DFT results

* nickel at the Σ3 (112)[1-10] symmetric tilt grain boundary in fcc rhodium, most stable site, one solute atom per 0.71 nm²: r2SCAN distance between the nickel solute and its closest rhodium neighbor 2.55 Å, Bader charge of solute Ni 0.21 e, m_Hirshfeld of the Ni solute 0.67 μB, V_Vor(Ni solute) 13.3 Å³